DFT results

Crystal & Symmetry & Case & Theory & Remark & Result \\
\hline
TiCoSi & P-62m & +1% biaxial strain in the (0001) plane, other dimensions held & SevenNet-0 (machine-learned potential) & - & ΔE vs. the undeformed cell 2.968 meV atom⁻¹; mean biaxial stress (tension positive) 3.546 GPa \\
SrCaSn2O6 & Fm-3m & - & MACE-MPA-0 (machine-learned potential) & - & G_VRH 84.66 GPa; modulus of elasticity (Hill average) 212.8 GPa; second-order elastic constant C11 282.5 GPa; second-order elastic constant C12 77.24 GPa; second-order elastic constant C44 74.41 GPa; polycrystalline Poisson's ratio ν (Hill average) 0.257 \\
MgCdS2 & R-3m & - & HSE06@PBE & - & computed smallest valence-to-conduction band gap at the same k-point 2.572 eV \\
SnGeSSe & - & isolated sheet, under an in-plane biaxial strain of +2% & PBEsol & - & computed smallest valence-to-conduction band gap at the same k-point 1.329 eV \\
TiGe & P6_3/mmc & NiAs-type starting geometry & PBEsol & - & total energy with respect to the P63/mmc structure -306.4 meV atom⁻¹ \\
CsCl-type NbRu & - & - & SCAN & without LO-TO splitting & highest phonon wavenumber at q = 0 (without LO–TO splitting) 134 cm^-1 \\
WCr3O8 & Pm & - & RPBE & doubtful: it includes the strain energy of another functional's geometry & ΔHf -1.85 eV atom⁻¹ \\
Ga2PAs & P-4m2 & - & PBE & - & second-order elastic constant C33 111.3 GPa; second-order elastic constant C44 57.05 GPa; polycrystalline Poisson's ratio ν (Hill average) 0.228; estimated Vickers hardness (empirical correlation) 6.902 GPa; longitudinal wave velocity of the polycrystalline aggregate 5.319 km s⁻¹; aggregate shear-wave velocity VS 3.159 km s⁻¹ \\
Ba3Ti2SnO9 & Cmmm & pressure: 10 GPa & LAK & - & electron band mass 2.05 mₑ \\
Ti2Mn3O8 & Cmce & - & r²SCAN & - & maximum atom-resolved spin moment 4.450 μB \\
ZrHf3O8 & P2/m & lattice parameters set to ZrTi3O8 values & TPSS & - & computed band-gap energy 4.38 eV \\
L10 PdMn & P4/mmm & - & LDA & not the ground state & computed band-gap energy 0.00 eV \\